{"compound": "HfO2 (amorphous, 6.7 surface F per nm²)", "system": "C atom (bonded to 3 H and C; 0.5 Å above the adsorbate-free surface's top heavy atom) of intact adsorbed AlEt3, coverage 0.84 per nm²", "method": "r2SCAN on r2SCAN+rVV10 geometries", "remark": "one small patch, and a learned potential made the glass; the surface is metastable, as it has a lower form", "atoms-in-molecules (AIM) charge on C in the ground state [e]": 0.05, "Bader charge on C in the core-hole state, including the charge of the hole [e]": -1.07, "gain in QTAIM electron population of the adsorbate due to the core hole (exaggerates the charge transfer)": 0.10}
{"compound": "α-quartz SiO2(10-10) (vicinal silanol density 7.6 nm⁻²)", "system": "C atom (in C2H6Al; bonded to 3 H and Al; one of 2 alike) of the adsorbed product of the step O-H* + AlMe3 → O-AlMe2* + CH4, coverage 0.76 per nm²", "method": "r2SCAN on r2SCAN+rVV10 geometries", "remark": "the product may have lower forms", "atoms-in-molecules (AIM) charge on C in the ground state [e]": -0.76, "Bader charge on C in the core-hole state, including the charge of the hole [e]": -1.36, "gain in QTAIM electron population of the adsorbate due to the core hole (exaggerates the charge transfer)": 0.08}